{"formula": "Lu5SbTeO12", "sg": "P1, no. 1", "xc": "rev-vdW-DF2", "me* [m_0]": 2.44}